r2SCAN+rVV10 shifted to the HSE06 gap gives Au1 Ba1 La1 Te3 (No. 11) a refractive index at long wavelengths of 2.86, an electronic permittivity of 8.19, a refractive index at 589 nm of 3.32, a birefringence at long wavelengths of 0.144, a birefringence at 589 nm of 0.143 and an onset of direct absorption at 1 per μm of 1.77 eV.
r2SCAN shifted to the HSE06 gap gives As4 Cd2 Si1 (No. 62) a refractive index at long wavelengths of 3.49, an electronic permittivity of 12.2, a refractive index at 589 nm of 4.05, a birefringence at long wavelengths of 0.192, a birefringence at 589 nm of 0.639 and an onset of direct absorption at 1 per μm of 1.17 eV.
r2SCAN+rVV10 shifted to the HSE06 gap gives C20H14OS (No. 11) a refractive index at long wavelengths of 2.22, an electronic permittivity of 4.92, a refractive index at 589 nm of 2.85, a birefringence at long wavelengths of 1.072, a birefringence at 589 nm of 2.216 and an onset of direct absorption at 1 per μm of 1.89 eV.
r2SCAN+rVV10 shifted to the HSE06 gap predicts that Au1 S3 Sn1 Tl1 (No. 11) has a refractive index at long wavelengths of 2.87, an electronic permittivity of 8.23, a refractive index at 589 nm of 3.44, a birefringence at long wavelengths of 0.159, a birefringence at 589 nm of 0.391 and an onset of direct absorption at 1 per μm of 1.93 eV.
r2SCAN+rVV10 shifted to the HSE06 gap gives Ca1 Ge1 I6 Rb2 (No. 225) a refractive index at long wavelengths of 2.09, an electronic permittivity of 4.36, a refractive index at 589 nm of 2.22, a Abbe number of 11, an onset of direct absorption at 1 per μm of 3.38 eV and a calculated onset above band gap of 0.01 eV.
r2SCAN shifted to the HSE06 gap predicts that O6 Pa1 Sc1 Sr2 (No. 14) has a refractive index at long wavelengths of 1.93, an electronic permittivity of 3.72, a refractive index at 589 nm of 1.96, a birefringence at long wavelengths of 0.013, a birefringence at 589 nm of 0.014 and a Abbe number of 44.
r2SCAN shifted to the HSE06 gap predicts that Br1 Rh1 S1 (No. 216) has a refractive index at long wavelengths of 2.77, an electronic permittivity of 7.68, a refractive index at 589 nm of 3.19, an onset of direct absorption at 1 per μm of 2.29 eV, a calculated onset above band gap of 0.21 eV and an onset of direct absorption at 10 per μm of 2.69 eV.
r2SCAN shifted to the HSE06 gap predicts that Ce1 Mn1 Na2 Se4 (No. 10) has a refractive index at long wavelengths of 2.64, an electronic permittivity of 6.97, a refractive index at 589 nm of 2.31, a birefringence at long wavelengths of 0.439, a birefringence at 589 nm of 0.451 and an onset of direct absorption at 1 per μm of 1.45 eV.
r2SCAN+rVV10 shifted to the HSE06 gap predicts that Bi1 N1 Te2 Th1 (No. 129) has a refractive index at long wavelengths of 4.67, an electronic permittivity of 21.8, a refractive index at 589 nm of 2.70, a birefringence at long wavelengths of 1.575, a birefringence at 589 nm of 1.841 and an onset of direct absorption at 1 per μm of 0.87 eV.
r2SCAN+rVV10 shifted to the HSE06 gap predicts that As2 K2 Li1 Ti1 (No. 72) has a refractive index at long wavelengths of 2.48, an electronic permittivity of 6.16, a refractive index at 589 nm of 2.82, a birefringence at long wavelengths of 0.393, a birefringence at 589 nm of 0.701 and an onset of direct absorption at 1 per μm of 1.76 eV.
r2SCAN shifted to the HSE06 gap gives Ag1 C4 O12 Zn3 (No. 5) a refractive index at long wavelengths of 2.18, an electronic permittivity of 4.77, a refractive index at 589 nm of 1.52, a birefringence at long wavelengths of 0.582, a birefringence at 589 nm of 0.229 and an onset of direct absorption at 1 per μm of 1.29 eV.
r2SCAN shifted to the HSE06 gap predicts that RbAc(SO4)2 (P-1) has a refractive index at long wavelengths of 1.65, an electronic permittivity of 2.72, a refractive index at 589 nm of 1.66, a birefringence at long wavelengths of 0.024, a birefringence at 589 nm of 0.025 and a Abbe number of 79.
r2SCAN+rVV10 shifted to the HSE06 gap gives Rb5PuO4 (P-1) a refractive index at long wavelengths of 2.73, an electronic permittivity of 7.47, a refractive index at 589 nm of 1.10, a birefringence at long wavelengths of 0.655, a birefringence at 589 nm of 0.499 and an onset of direct absorption at 1 per μm of 0.52 eV.
r2SCAN shifted to the HSE06 gap+SOC gives Bi1 I1 O2 Pb1 (No. 63) a refractive index at long wavelengths of 2.52, an electronic permittivity of 6.35, a refractive index at 589 nm of 2.71, a birefringence at long wavelengths of 0.154, a birefringence at 589 nm of 0.202 and an onset of direct absorption at 1 per μm of 2.82 eV.
r2SCAN shifted to the HSE06 gap predicts that Am1 Fr3 O8 P2 (No. 164) has a refractive index at long wavelengths of 1.68, an electronic permittivity of 2.82, a refractive index at 589 nm of 1.69, a birefringence at long wavelengths of 0.024, a birefringence at 589 nm of 0.025 and a Abbe number of 68.
r2SCAN+rVV10 shifted to the HSE06 gap predicts that Te3 Th1 (No. 63) has a refractive index at long wavelengths of 3.15, an electronic permittivity of 9.90, a refractive index at 589 nm of 3.47, a birefringence at long wavelengths of 0.935, a birefringence at 589 nm of 0.757 and an onset of direct absorption at 1 per μm of 1.47 eV.
r2SCAN shifted to the HSE06 gap predicts that Ge4 O9 Pb1 (No. 5) has a refractive index at long wavelengths of 1.88, an electronic permittivity of 3.52, a refractive index at 589 nm of 1.91, a birefringence at long wavelengths of 0.053, a birefringence at 589 nm of 0.057 and a Abbe number of 38. Experimentally, Ge4 O9 Pb1 (otjisumeite) has a refractive index of 1.92 (single crystal, at 589 nm, least principal value).
r2SCAN+rVV10 shifted to the HSE06 gap gives C7H5N5O3 (No. 62) a refractive index at long wavelengths of 2.01, an electronic permittivity of 4.02, a refractive index at 589 nm of 2.35, a birefringence at long wavelengths of 0.904, a birefringence at 589 nm of 1.554 and an onset of direct absorption at 1 per μm of 2.45 eV.
r2SCAN shifted to the HSE06 gap predicts that Ca1 S4 Y2 (No. 62) has a refractive index at long wavelengths of 2.34, an electronic permittivity of 5.49, a refractive index at 589 nm of 2.47, a birefringence at long wavelengths of 0.071, a birefringence at 589 nm of 0.089 and an onset of direct absorption at 1 per μm of 3.24 eV.
r2SCAN+rVV10 shifted to the HSE06 gap gives Y3GaSe6 (Cmc21) a refractive index at long wavelengths of 2.62, an electronic permittivity of 6.84, a refractive index at 589 nm of 2.83, a birefringence at long wavelengths of 0.057, a birefringence at 589 nm of 0.070 and an onset of direct absorption at 1 per μm of 2.65 eV.
r2SCAN shifted to the HSE06 gap+SOC predicts that Ba5BiSbO2 (P4/mmm) has a refractive index at long wavelengths of 2.84, an electronic permittivity of 8.08, a refractive index at 589 nm of 3.02, a birefringence at long wavelengths of 0.283, a birefringence at 589 nm of 0.063 and an onset of direct absorption at 1 per μm of 0.74 eV.
r2SCAN shifted to the HSE06 gap gives Cr3 Na1 Se8 V2 (No. 12) a refractive index at long wavelengths of 3.58, an electronic permittivity of 12.8, a refractive index at 589 nm of 3.40, a birefringence at long wavelengths of 0.167, a birefringence at 589 nm of 0.654 and an onset of direct absorption at 1 per μm of 0.68 eV.
r2SCAN+rVV10 shifted to the HSE06 gap predicts that Cs2 I6 Se1 (No. 225) has a refractive index at long wavelengths of 2.71, an electronic permittivity of 7.37, a refractive index at 589 nm of 3.48, an onset of direct absorption at 1 per μm of 1.66 eV, a calculated onset above band gap of 0.29 eV and an onset of direct absorption at 10 per μm of 1.93 eV.
r2SCAN shifted to the HSE06 gap predicts that Nb1 Ru2 Sb2 V1 (No. 6) has a refractive index at long wavelengths of 4.41, an electronic permittivity of 19.5, a refractive index at 589 nm of 7.32, a birefringence at long wavelengths of 0.017, a birefringence at 589 nm of 0.239 and an onset of direct absorption at 1 per μm of 1.74 eV.
r2SCAN+U shifted to the HSE06 gap gives Ba2MnZrO6 (Fm-3m) a refractive index at long wavelengths of 2.25, an electronic permittivity of 5.07, a refractive index at 589 nm of 2.34, a Abbe number of 17, an onset of direct absorption at 1 per μm of 3.70 eV and a calculated onset above band gap of 0.22 eV.
r2SCAN+rVV10 shifted to the HSE06 gap gives Au2 Br1 H3 Rb6 (No. 12) a refractive index at long wavelengths of 2.09, an electronic permittivity of 4.36, a refractive index at 589 nm of 2.76, a birefringence at long wavelengths of 0.400, a birefringence at 589 nm of 1.597 and an onset of direct absorption at 1 per μm of 2.17 eV.
r2SCAN+U shifted to the HSE06 gap predicts that Ca3CoIrO6 (C2/c) has a refractive index at long wavelengths of 2.23, an electronic permittivity of 4.98, a refractive index at 589 nm of 1.93, a birefringence at long wavelengths of 0.208, a birefringence at 589 nm of 0.629 and an onset of direct absorption at 1 per μm of 1.74 eV.
r2SCAN+rVV10 shifted to the HSE06 gap gives C11H20AuClN4O (No. 2) a refractive index at long wavelengths of 1.75, an electronic permittivity of 3.07, a refractive index at 589 nm of 1.79, a birefringence at long wavelengths of 0.198, a birefringence at 589 nm of 0.221 and a Abbe number of 24.
r2SCAN+rVV10 shifted to the HSE06 gap gives Al1 Ge1 Te3 (No. 162) a refractive index at long wavelengths of 3.29, an electronic permittivity of 10.8, a refractive index at 589 nm of 4.23, a birefringence at long wavelengths of 0.645, a birefringence at 589 nm of 1.169 and an onset of direct absorption at 1 per μm of 1.88 eV.
r2SCAN+rVV10 shifted to the HSE06 gap predicts that Bi1 H1 O6 Se2 (No. 9) has a refractive index at long wavelengths of 1.97, an electronic permittivity of 3.87, a refractive index at 589 nm of 2.01, a birefringence at long wavelengths of 0.120, a birefringence at 589 nm of 0.132 and a Abbe number of 29.
r2SCAN+rVV10 shifted to the HSE06 gap gives La3 Rb3 Se8 U1 (No. 166) a refractive index at long wavelengths of 2.09, an electronic permittivity of 4.35, a refractive index at 589 nm of 2.17, a birefringence at long wavelengths of 0.143, a birefringence at 589 nm of 0.174 and an onset of direct absorption at 1 per μm of 2.77 eV.
r2SCAN shifted to the HSE06 gap gives Li2CeHgSe4 (P2/m) a refractive index at long wavelengths of 3.07, an electronic permittivity of 9.44, a refractive index at 589 nm of 3.23, a birefringence at long wavelengths of 0.239, a birefringence at 589 nm of 0.834 and an onset of direct absorption at 1 per μm of 1.10 eV.